{"compound": "NaAcTc₂O₈ (sodium actinium technetium oxide)", "space_group": "I4̄", "method": "r²SCAN", "formation energy per atom [eV atom⁻¹]": -2.14}
{"compound": "PdBa₂SbO₆", "space_group": "Fm3̄m", "method": "r²SCAN", "formation energy per atom [eV atom⁻¹]": -1.99}
{"compound": "PbSnS2", "space_group": "Pmc21", "method": "r²SCAN+rVV10", "formation energy per atom [eV atom⁻¹]": -0.60}
{"compound": "Ca11Mn2N10", "space_group": "Cm", "method": "r²SCAN", "formation energy per atom [eV atom⁻¹]": -0.95}
{"compound": "Zn₂SiTe₄", "space_group": "P4̄2m", "method": "r²SCAN+rVV10", "formation energy per atom [eV atom⁻¹]": -0.22}
{"compound": "ZnTeO₃", "space_group": "P2₁/c", "method": "r²SCAN", "formation energy per atom [eV atom⁻¹]": -1.29, "measured": "ZnTeO3 (amorphous): formation enthalpy -689.6 kJ/mol, or -1.429 eV/atom"}
{"compound": "KNiScF6", "space_group": "Imma", "method": "r²SCAN+U", "formation energy per atom [eV atom⁻¹]": -3.33}
{"compound": "Sc-Hf-Au compound ScHfAu₄", "space_group": "P4/mmm", "method": "r²SCAN", "formation energy per atom [eV atom⁻¹]": -0.76}
{"compound": "Ca-Ni-Al compound Ca₂Ni₃Al₉", "space_group": "C2/c", "method": "r²SCAN", "formation energy per atom [eV atom⁻¹]": -0.50}
{"compound": "Nb-Pd-Ga compound NbPdGa", "space_group": "P6₃/mmc", "method": "r²SCAN", "formation energy per atom [eV atom⁻¹]": -0.45}
{"compound": "PbNpP₂O₈", "space_group": "R3̄", "method": "r²SCAN", "formation energy per atom [eV atom⁻¹]": -2.60}
{"compound": "Sc-Pd-Zn compound Sc₂Pd₄Zn₃", "space_group": "C2/m", "method": "r²SCAN", "formation energy per atom [eV atom⁻¹]": -0.73}